Simulation summary

When SnGe₄Si (space group P3m1) is calculated with DFT-PBEsol (remark: doubtful), the density of electronic states g(E) within roughly 0.2 eV on either side of the Fermi level is 0.051 states/eV per atom. We ran DFT (LDA) on the (110) surface of Heusler MnNi2Ge (space group Fm-3m) (6.1 Å film) and found that its density of electronic states g(E) within roughly 0.2 eV on either side of the Fermi level is 0.553 states/eV per atom, its spin polarisation near the Fermi level is -9.08 % and its largest on-site spin moment is 4.094 μB. We ran r2SCAN+rVV10 on the (101) surface of LaRu2P2 (space group I4/mmm) (11.3 Å film) and found that its density of electronic states g(E) within roughly 0.2 eV on either side of the Fermi level is 0.671 states/eV per atom. We ran DFT-PBE on MoN (space group P6₃/mmc) and found that its density of electronic states g(E) within roughly 0.2 eV on either side of the Fermi level is 0.393 states/eV per atom. When a (111) slab of GdPt₃ (space group Pm-3m) (9.4 Å thick film) is calculated with DFT-r2SCAN, the density of electronic states g(E) within roughly 0.2 eV on either side of the Fermi level is 0.817 states/eV per atom, the spin polarisation near the Fermi level is 5.82 % and the largest on-site spin moment is 7.038 μB. When InSbTe₃ (space group R3m) is calculated with PBE+D4 (remark: doubtful), the density of electronic states g(E) within roughly 0.2 eV on either side of the Fermi level is 0.179 states/eV per atom. We ran DFT-r2SCAN on a (311) slab of PdAl₂ (space group Fm-3m) (7.1 Å thick film) and found that its density of electronic states g(E) within roughly 0.2 eV on either side of the Fermi level is 0.439 states/eV per atom. We ran DFT-PBE on a (10-10) slab of CaGa₂ (space group P6₃/mmc) (3.9 Å thick film) and found that its density of electronic states g(E) within roughly 0.2 eV on either side of the Fermi level is 0.718 states/eV per atom. We ran DFT-PBE on a (110) slab of Fe₂Ni (space group I4/mmm) (5.3 Å thick film) and found that its density of electronic states g(E) within roughly 0.2 eV on either side of the Fermi level is 1.134 states/eV per atom, its spin polarisation near the Fermi level is -67.37 % and its largest on-site spin moment is 2.896 μB. We ran WC on C54 TiGe₂ and found that its density of electronic states g(E) within roughly 0.2 eV on either side of the Fermi level is 0.366 states/eV per atom. We ran DFT (LDA) on a (110) slab of rock salt ScS (9.1 Å thick film) and found that its density of electronic states g(E) within roughly 0.2 eV on either side of the Fermi level is 0.748 states/eV per atom. We ran DFT-PBE on CoCu (space group P-6m2) and found that its density of electronic states g(E) within roughly 0.2 eV on either side of the Fermi level is 0.998 states/eV per atom, its ⟨vF⟩ is 3.199 10⁵ m/s, its spin polarisation near the Fermi level is -66.74 % and its largest on-site spin moment is 1.630 μB. We ran DFT-PBE on Ta2WSi6 (space group C222) and found that its density of electronic states g(E) within roughly 0.2 eV on either side of the Fermi level is 0.285 states/eV per atom. We ran DFT-PBEsol on a (10-10) slab of δ′-NbN (space group P6₃/mmc) (5.2 Å thick film) and found that its density of electronic states g(E) within roughly 0.2 eV on either side of the Fermi level is 0.780 states/eV per atom. We ran DFT-PBE on Ge₃C (space group P6₃mc) and found that its density of electronic states g(E) within roughly 0.2 eV on either side of the Fermi level is 0.179 states/eV per atom. We ran r2SCAN+D3(BJ) on an atomically thin sheet of YCl (space group R-3m) (2 layers thick) and found that its density of electronic states g(E) within roughly 0.2 eV on either side of the Fermi level is 1.805 states/eV per atom. When CdSnTe₂ (space group R-3m) is calculated with optB86b-vdW, the density of electronic states g(E) within roughly 0.2 eV on either side of the Fermi level is 0.265 states/eV per atom and the ⟨vF⟩ is 5.723 10⁵ m/s. We ran DFT (LDA) on IrSn₂ (space group Fm-3m) and found that its density of electronic states g(E) within roughly 0.2 eV on either side of the Fermi level is 0.452 states/eV per atom and its ⟨vF⟩ is 7.332 10⁵ m/s. When PtCoOSe (space group R3m) is calculated with DFT-PBEsol (remark: doubtful), the density of electronic states g(E) within roughly 0.2 eV on either side of the Fermi level is 0.492 states/eV per atom. When the (010) surface of Ti2NbN3 (space group Immm) (8.6 Å film) is calculated with RPBE, the density of electronic states g(E) within roughly 0.2 eV on either side of the Fermi level is 0.531 states/eV per atom. We ran DFT (LDA) on an atomically thin sheet of 3R-NbS₂ (2 layers thick) and found that its density of electronic states g(E) within roughly 0.2 eV on either side of the Fermi level is 0.915 states/eV per atom. When a (001) slab of C49 HfSi₂ (5.5 Å thick film) is calculated with DFT-PBE, the density of electronic states g(E) within roughly 0.2 eV on either side of the Fermi level is 0.428 states/eV per atom. We ran DFT-r2SCAN on a (010) slab of TaPtAl₂ (space group Pmc2₁) (17.0 Å thick film) and found that its density of electronic states g(E) within roughly 0.2 eV on either side of the Fermi level is 0.570 states/eV per atom. We ran r2SCAN+rVV10 on a (010) slab of ordered W₀.₅Mo₀.₅Si₂ (space group Cmmm) (3.9 Å thick film) and found that its density of electronic states g(E) within roughly 0.2 eV on either side of the Fermi level is 1.051 states/eV per atom.